First-principles data

Formula & System & Method & Remark & Result \\
\hline
α-cristobalite SiO2(101) with 4.9 single silanols per nm² & reaction O-H* + AlBr3 → O-AlBr2* + HBr (first ligand exchange), 1.63 nm² cell & RPBE//r2SCAN+rVV10 & r2SCAN+rVV10 missed its lab check on barriers; a lower path may exist & activation barrier, largest rise from a minimum to a saddle 0.82 eV; relative energy of the TS (separated reactants = 0) 0.08 eV; reverse activation energy (largest rise from a minimum to a saddle point) 0.52 eV \\
Cl-covered Ge(111) & reaction BH3(g) + Cl* → BH2* + HCl(g) (exchange with a surface group; the two bonds swap partners) at a surface Ge atom, 1.25 nm² cell & r2SCAN+rVV10 & not checked against measurements & E$_a$ (relative to the adsorbed state) 1.91 eV; saddle-point energy relative to the separated reactants 1.66 eV; E$_a$,rev (from adsorbed products) 1.49 eV; overall energy barrier including desorption (largest rise from any state to a later one) 1.91 eV \\
otherwise H-covered Ge(001)-2×1 & reaction SiHCl3(g) → SiHCl2* + Cl* (dissociative adsorption; SiHCl2 goes to the Ge atom and Cl to the Sn atom) at the two atoms of one dimer (bare Ge and bare Sn), 2.56 nm² cell & r2SCAN+rVV10 & this method missed its lab check on barriers & E$_a$ (relative to the adsorbed state) 0.56 eV; saddle-point energy relative to the separated reactants 0.13 eV; barrier for the reverse reaction 1.62 eV; effective energy barrier (largest climb from any state to any later state on the path) 0.56 eV \\
otherwise Cl-terminated Si(001)-(2×1) & reaction I* + H* → HI(g) (recombinative desorption) at the two atoms of one dimer (Ge-I and Ge-H), simulation cell of area 2.36 nm² & r2SCAN+rVV10 & this method missed its lab check on barriers & activation energy 1.72 eV; activation barrier for the reverse reaction, starting from the adsorbed products 0.10 eV; overall energy barrier including desorption (largest rise from any state to a subsequent one) 2.38 eV \\
InN(0001) with co-adsorbed H on surrounding sites & reaction SiH2(g) + NH2* → NH(SiH3)* (insertion in a surface bond) at a surface In atom, θ(H) = 3/4, H adsorbed on a neighbouring In atom, in-plane cell area 1.30 nm² & r2SCAN+rVV10 & not checked against measurements; a higher saddle may lie on the way; the surface rearranged as it relaxed & E$_a$ (relative to the adsorbed state) 3.34 eV; barrier for the reverse reaction 2.58 eV \\
pristine monoclinic ZrO$_2$(001) & etch step *ZrF3 + HF(g) → *ZrF3-F + H (on 1 F) (HF splitting its H-F bond; once the site has reacted with 3 HF), in-plane cell area of 1.07 nm² & r2SCAN+rVV10 & not checked against measurements; the surface is metastable, as it has a lower form & forward barrier from the adsorbed state 0.63 eV; relative TS energy (separated reactants = 0) -0.04 eV \\
H-covered diamond(110) & reaction NH2(g) + H* → NH3(g) (abstraction by a radical) at a surface C atom, 1.07 nm² cell & HSE06-D3(BJ)//r2SCAN+rVV10 with a ωB97M-V cluster correction & r2SCAN+rVV10 missed its lab check on barriers & E$_a$ (relative to the adsorbed state) 0.33 eV; saddle-point energy relative to the separated reactants 0.19 eV; E$_a$,rev (from adsorbed products) 0.92 eV; overall energy barrier including desorption (largest rise from any state to a later one) 0.33 eV \\
β-Si$_3$N$_4$(0001) with F and NH coverages of 6.0 and 6.0 nm⁻² & etch step (*N)2(*NH)SiF + FNO(g) → (*N)2SiF2 + *NH(NO) (FNO breaking the Si-N back bond (to *NH)), in-plane cell area of 1.50 nm² & r2SCAN+rVV10 & this method missed its lab check on barriers; a lower path may exist & forward barrier from the adsorbed state 1.20 eV; relative TS energy (separated reactants = 0) 0.80 eV; reverse barrier from an intermediate 0.20 eV; overall reaction barrier, taken as the greatest climb from any state to one after it 1.20 eV \\